C15 ZrZn2 [Fd-3m] by r2SCAN -> vibrational free energy (50 K) 28 meV/atom, vibrational free energy (100 K) 24 meV/atom, vibrational free energy (200 K) 5 meV/atom, vibrational free energy (298 K) -26 meV/atom, vibrational free energy (600 K) -163 meV/atom, vibrational free energy (1000 K) -404 meV/atom
Sr3P4O13 [P-1] by r2SCAN -> vibrational free energy (50 K) 89 meV/atom, vibrational free energy (100 K) 87 meV/atom, vibrational free energy (200 K) 77 meV/atom, vibrational free energy (298 K) 61 meV/atom, vibrational free energy (600 K) -20 meV/atom, vibrational free energy (1000 K) -179 meV/atom
NiGaAlO4 [Imma] by r2SCAN+U -> vibrational free energy (50 K) 78 meV/atom, vibrational free energy (100 K) 78 meV/atom, vibrational free energy (200 K) 72 meV/atom, vibrational free energy (298 K) 61 meV/atom, vibrational free energy (600 K) -8 meV/atom, vibrational free energy (1000 K) -154 meV/atom
MgSiP2 [Pna21] by r2SCAN -> vibrational free energy (50 K) 55 meV/atom, vibrational free energy (100 K) 53 meV/atom, vibrational free energy (200 K) 43 meV/atom, vibrational free energy (298 K) 24 meV/atom, vibrational free energy (600 K) -71 meV/atom, vibrational free energy (1000 K) -254 meV/atom
La2YScSe6 [P21/c] by r2SCAN+rVV10 -> vibrational free energy (50 K) 24 meV/atom, vibrational free energy (100 K) 19 meV/atom, vibrational free energy (200 K) -5 meV/atom, vibrational free energy (298 K) -41 meV/atom, vibrational free energy (600 K) -193 meV/atom, vibrational free energy (1000 K) -455 meV/atom
YMgCu4 [F-43m] by r2SCAN -> vibrational free energy (50 K) 29 meV/atom, vibrational free energy (100 K) 26 meV/atom, vibrational free energy (200 K) 7 meV/atom, vibrational free energy (298 K) -23 meV/atom, vibrational free energy (600 K) -158 meV/atom, vibrational free energy (1000 K) -396 meV/atom
alpha-Sm2S3 by r2SCAN -> vibrational free energy (50 K) 33 meV/atom, vibrational free energy (100 K) 30 meV/atom, vibrational free energy (200 K) 12 meV/atom, vibrational free energy (298 K) -16 meV/atom, vibrational free energy (600 K) -145 meV/atom, vibrational free energy (1000 K) -375 meV/atom
CaCr2O4 [Pnma] by r2SCAN+U -> vibrational free energy (50 K) 73 meV/atom, vibrational free energy (100 K) 73 meV/atom, vibrational free energy (200 K) 68 meV/atom, vibrational free energy (298 K) 56 meV/atom, vibrational free energy (600 K) -15 meV/atom, vibrational free energy (1000 K) -164 meV/atom
NaSm2IrO6 [P21/c] by r2SCAN -> vibrational free energy (50 K) 60 meV/atom, vibrational free energy (100 K) 57 meV/atom, vibrational free energy (200 K) 47 meV/atom, vibrational free energy (298 K) 28 meV/atom, vibrational free energy (600 K) -67 meV/atom, vibrational free energy (1000 K) -250 meV/atom
AgMn2InS4 [I-42m] by r2SCAN -> vibrational free energy (50 K) 34 meV/atom, vibrational free energy (100 K) 29 meV/atom, vibrational free energy (200 K) 9 meV/atom, vibrational free energy (298 K) -22 meV/atom, vibrational free energy (600 K) -157 meV/atom, vibrational free energy (1000 K) -396 meV/atom
BaTm2Se4 [Pnma] by r2SCAN+rVV10 -> vibrational free energy (50 K) 22 meV/atom, vibrational free energy (100 K) 16 meV/atom, vibrational free energy (200 K) -9 meV/atom, vibrational free energy (298 K) -46 meV/atom, vibrational free energy (600 K) -203 meV/atom, vibrational free energy (1000 K) -471 meV/atom
3R-LaCuO2 by r2SCAN -> vibrational free energy (50 K) 49 meV/atom, vibrational free energy (100 K) 46 meV/atom, vibrational free energy (200 K) 31 meV/atom, vibrational free energy (298 K) 6 meV/atom, vibrational free energy (600 K) -107 meV/atom, vibrational free energy (1000 K) -315 meV/atom
Cd2OS [Cm] by r2SCAN -> vibrational free energy (50 K) 38 meV/atom, vibrational free energy (100 K) 33 meV/atom, vibrational free energy (200 K) 13 meV/atom, vibrational free energy (298 K) -17 meV/atom, vibrational free energy (600 K) -150 meV/atom, vibrational free energy (1000 K) -384 meV/atom
Ag2NiO2 [R-3m] by r2SCAN+U -> vibrational free energy (50 K) 40 meV/atom, vibrational free energy (100 K) 37 meV/atom, vibrational free energy (200 K) 20 meV/atom, vibrational free energy (298 K) -6 meV/atom, vibrational free energy (600 K) -127 meV/atom, vibrational free energy (1000 K) -347 meV/atom
IrTe6Br3 [R-3c] by r2SCAN+rVV10 -> vibrational free energy (50 K) 19 meV/atom, vibrational free energy (100 K) 12 meV/atom, vibrational free energy (200 K) -17 meV/atom, vibrational free energy (298 K) -58 meV/atom, vibrational free energy (600 K) -227 meV/atom, vibrational free energy (1000 K) -511 meV/atom
eldfellite (NaFe(SO4)2) by r2SCAN+U -> vibrational free energy (50 K) 90 meV/atom, vibrational free energy (100 K) 89 meV/atom, vibrational free energy (200 K) 80 meV/atom, vibrational free energy (298 K) 64 meV/atom, vibrational free energy (600 K) -15 meV/atom, vibrational free energy (1000 K) -171 meV/atom